At the DFT-r2SCAN level, shandite-type Co3InSnS2 shows a shear modulus of elasticity of 72 GPa and a tensile modulus of 178 GPa.
According to r²SCAN+rVV10, Cr15Ta16TeO88 in R3m has a magnetic moment per atom of 0.00 Bohr magnetons per atom.
At the PET-OMat, by classical dynamics at 300 K level, TiMn2Al5 in I4/mmm (temperature: 1600) shows a linear thermal expansivity at 300 K by molecular dynamics using a universal machine-learned force field of 13.2 10⁻⁶/K.
According to a search for hops corrected in HSE06 (with a learned potential, which alone relaxed some or all structures), PbZrO3 in I4/m, No. 87 has a HSE06-calculated migration energy E_m of Cu_i along the easiest route of 0.415 eV.
At the DFT-r2SCAN level, Ag3Au2Sn in R32 shows a theoretical VBM–CBM gap of 0.00 eV.
According to DD-RSH-CAM with spin-orbit coupling, Ba4Sn3O10 in Cmce, No. 64 has a theoretical VBM–CBM gap of 6.17 eV.
At the vdW-DF3-opt2 level, PbSe2 in P-3m1, No. 164 shows a theoretical density of 7.69 g/cm3, an energy above the convex hull of competing phases of 241 meV atom⁻¹ and an electronic DOS g(E_F) of 0.73 per eV per atom.
According to DFT-r2SCAN, a neutral Ca vacancy in Ca3(BO3)2 in R-3c, No. 167 has a change in net spin moment caused by a single vacancy of 1.9 μB.
According to DFT-r2SCAN, TiVTc2 in Fm-3m, No. 225 has a volume of 14.1 Å3/atom.
At the DFT-r2SCAN level, NiSb3 in Im-3, No. 204 shows a magnetic moment per atom of 0.00 Bohr magnetons per atom.
According to r²SCANh, Bi7FeGa16S32 in I4 has a theoretical VBM–CBM gap of 1.75 eV.
According to PBE0, YTa3O9 in P21/m has an E_g (PBE0) of 5.68 eV.
According to DFT-HSE06, In2TeS2 in I41md, No. 109 has a theoretical E_g^dir of 2.50 eV and a theoretical E_g (with SOC) of 2.37 eV.
At the the study of a defect (r²SCAN, against HSE06's band edges) level, the Mg interstitial in cubic SrTiO3 in Pm-3m, No. 221 shows a mid-gap defect formation energy in the most favourable chemical-potential limit of 0.44 eV and a ΔE_f of the interstitial (E_F at mid-gap, μ of the pure element) of -0.12 eV.
According to G0W0@r²SCAN, LiMgGaF6 in P42nm, No. 102 has a theoretical direct–fundamental quasiparticle gap difference (G₀W₀, electron–hole interaction neglected) of 0.00 eV.
At the DFT-r2SCAN level, ZrTi2Ge in P42/n, No. 86 shows an incompressibility of 119 GPa.